Simulation summary

## Ba1 Cu1 Sc1 Te3 (Cmcm)
DFT (r2SCAN) results
formation energy: -1.4 eV/atom

## Mg1 Ni16 Sr2 (R3m)
DFT (r2SCAN) results
formation energy: 0.0 eV/atom

## C40 NbSi2 (P6222)
DFT (r2SCAN) results
formation energy: -0.5 eV/atom
experiment: formation enthalpy = -32.1 kcal/mol (298 K)

## N2 Zr3 (R-3c)
DFT (r2SCAN) results
formation energy: -1.6 eV/atom

## Hf2 K1 O12 P3 (R-3c)
DFT (r2SCAN) results
formation energy: -3.0 eV/atom

## Cd1 Ga1 N1 O1 (Pca21)
r²SCAN+rVV10 results
formation energy: -1.0 eV/atom

## Al2 O1 Y4 (I4/mmm)
DFT (r2SCAN) results
formation energy: -1.1 eV/atom

## C14 VBe2 (P63/mmc)
DFT (r2SCAN) results
formation energy: -0.2 eV/atom

## Ba2Bi2O5 (P21/c)
DFT (r2SCAN) results
formation energy: -2.1 eV/atom

## Co3 Ge2 Mn1 (P-3m1)
DFT (r2SCAN) results
formation energy: -0.2 eV/atom

## In1 S2 Tl1 (R-3m)
DFT (r2SCAN) results
formation energy: -0.7 eV/atom

## GeSi7 (P-43m)
DFT (r2SCAN) results
formation energy: 0.0 eV/atom